{"compound": "Al10Ge2O19", "space_group": "Cmc2_1, #36", "method": "r²SCAN", "rms displacement at 298 K (O, a) [Å]": 0.070, "rms displacement at 298 K (O, b) [Å]": 0.081, "rms displacement at 298 K (O, c) [Å]": 0.077}
{"compound": "Fe3TiO6", "space_group": "P1, #1", "method": "r2SCAN+U", "rms displacement at 298 K (O, a) [Å]": 0.071, "rms displacement at 298 K (O, b) [Å]": 0.072, "rms displacement at 298 K (O, c) [Å]": 0.075}
{"compound": "Ba2CaUO6", "space_group": "P2_1/c, #14", "method": "r²SCAN", "rms displacement at 298 K (Ba, a) [Å]": 0.090, "rms displacement at 298 K (Ba, b) [Å]": 0.100, "rms displacement at 298 K (Ba, c) [Å]": 0.094, "rms displacement at 298 K (Ca, a) [Å]": 0.074, "rms displacement at 298 K (Ca, b) [Å]": 0.074, "rms displacement at 298 K (Ca, c) [Å]": 0.077}
{"compound": "alpha-Mg2V2O7", "space_group": "P2_1/c, #14", "method": "r²SCAN", "rms displacement at 298 K (O, a) [Å]": 0.089, "rms displacement at 298 K (O, b) [Å]": 0.084, "rms displacement at 298 K (O, c) [Å]": 0.086}